Computed values

We ran HSE06 hybrid DFT on the (110) surface of MoRh (P4/mmm) (5.8 Å film) (remark: doubtful: it includes the strain energy of another functional's geometry) and found that its specific surface energy is 3.29 J/m².
We ran DFT (PBEsol) on Ta4Ga2C (100) (Pbam) (film 7.2 angstroms in thickness) and found that its specific surface energy is 2.49 J/m².
When BaNiSn2 (11-20) (R-3m) (film 6.5 angstroms in thickness) is calculated with r2SCAN+rVV10, the specific surface energy is 0.83 J/m².
We ran PET-OMat-S (machine-learned potential) on RbNdS2 (11-20) (R-3m) (film 4.1 angstroms in thickness) and found that its specific surface energy is 0.42 J/m².
We ran r2SCAN meta-GGA on CoPd3Ni3 (11-20) (R3m) (film 6.5 angstroms in thickness) and found that its specific surface energy is 1.83 J/m².
We ran DFT (PBEsol) on the (010) surface of Mg2Zn3S4Se (Imm2) (7.8 Å film) and found that its specific surface energy is 0.52 J/m².
When the (100) surface of Y2Pt2Sn (P4/mbm) (11.4 Å film) is calculated with DFT-LDA (remark: doubtful: it includes the strain energy of another functional's geometry), the specific surface energy is 1.58 J/m².
We ran HISS+SOC on MgLaNiAl (110) (Cmc2_1) (film 11.9 angstroms in thickness) (remark: doubtful: it includes the strain energy of another functional's geometry) and found that its specific surface energy is 1.34 J/m².
When Y2CuGa (110) (Fm-3m) (film 4.9 angstroms in thickness) is calculated with optB88-vdW (remark: doubtful: it includes the strain energy of another functional's geometry), the specific surface energy is 1.21 J/m².
When the (100) surface of NaCuZrTe3 (Pnma) (14.7 Å film) is calculated with r2SCAN meta-GGA, the specific surface energy is 0.19 J/m².
We ran r2SCAN+rVV10 on the (110) surface of AgZnGa (I4mm) (12.2 Å film) and found that its specific surface energy is 0.71 J/m².
We ran HSE06 hybrid DFT on TaCoCuAl (110) (P4mm) (film 9.9 angstroms in thickness) (remark: doubtful: it includes the strain energy of another functional's geometry) and found that its specific surface energy is 2.03 J/m².
We ran r2SCAN+rVV10 on the (010) surface of LiC2HO2 (P-1) (14.1 Å film) (remark: doubtful: it includes the strain energy of another functional's geometry) and found that its specific surface energy is 0.43 J/m².
We ran HSE06 hybrid DFT on GeSi6C (11-20) (R3m) (film 5.5 angstroms in thickness) (remark: doubtful: it includes the strain energy of another functional's geometry) and found that its specific surface energy is 1.26 J/m².
We ran EAM (force field) on TaMo2 (110) (P4/mmm) (film 4.5 angstroms in thickness) and found that its specific surface energy is 2.14 J/m².
When BaAuBiSe3 (001) (P2_1/m) (film 9.1 angstroms in thickness) is calculated with r2SCAN meta-GGA (remark: doubtful: it includes the strain energy of another functional's geometry), the specific surface energy is 0.28 J/m².
We ran HSE06 hybrid DFT on Fe4CoPt2Ni (110) (P4mm) (film 7.5 angstroms in thickness) (remark: doubtful: it includes the strain energy of another functional's geometry) and found that its specific surface energy is 2.06 J/m².
We ran r2SCAN+D3(BJ)-ATM on ilmenite-type zinc tin trioxide (10-11) (R-3) (film 8.7 angstroms in thickness) and found that its specific surface energy is 2.03 J/m².
When Sr2OTe (010) (Cmcm) (film 14.6 angstroms in thickness) is calculated with HSE06 hybrid DFT, the specific surface energy is 0.50 J/m².
We ran HISS on the (110) surface of Cu2CdSiS2Se2 (Fmm2) (13.9 Å film) (remark: doubtful: it includes the strain energy of another functional's geometry) and found that its specific surface energy is 0.69 J/m².
When the (110) surface of Zr4PdAg (P4/mmm) (9.3 Å film) is calculated with HSE06 hybrid DFT (remark: doubtful: it includes the strain energy of another functional's geometry), the specific surface energy is 1.84 J/m².
We ran DFT (PBEsol) on BaY2O2 (100) (I4/mmm) (film 7.9 angstroms in thickness) and found that its specific surface energy is 0.76 J/m².
When Pt2In3 (0001) (P-3m1) (film 11.1 angstroms in thickness) is calculated with DFT-LDA (remark: doubtful: it includes the strain energy of another functional's geometry), the specific surface energy is 1.21 J/m².
When TaTi2O6 (11-20) (P-31m) (film 5.0 angstroms in thickness) is calculated with SevenNet-0 (machine-learned potential), the specific surface energy is 0.77 J/m².
When Cu3Au-type PtCu3 (311) (film 4.4 angstroms in thickness) is calculated with DFT (PBEsol), the specific surface energy is 2.08 J/m².
When the (100) surface of Cs4TeHI (I4mm) (8.5 Å film) is calculated with DFT (PBEsol), the specific surface energy is 0.20 J/m².
When Si3CSn2 (010) (Cm) (film 7.7 angstroms in thickness) is calculated with r2SCAN+SOC, the specific surface energy is 1.16 J/m².
When TaWN (11-20) (P3m1) (film 7.6 angstroms in thickness) is calculated with PET-OMAD-S (machine-learned potential), the specific surface energy is 2.65 J/m².
We ran PET-OMAD-S (machine-learned potential) on Hf4RuZn3 (110) (P4/mmm) (film 4.6 angstroms in thickness) and found that its specific surface energy is 1.82 J/m².
When MoVC2 (10-10) (P-3m1) (film 12.4 angstroms in thickness) is calculated with r2SCAN meta-GGA, the specific surface energy is 2.11 J/m².
When mu-phase Ta7Ni6 (10-11) (film 8.3 angstroms in thickness) is calculated with r2SCAN meta-GGA, the specific surface energy is 3.01 J/m².
When Pd4AuZn5 (110) (P4/mmm) (film 4.1 angstroms in thickness) is calculated with HSE06 hybrid DFT (remark: doubtful: it includes the strain energy of another functional's geometry), the specific surface energy is 1.24 J/m².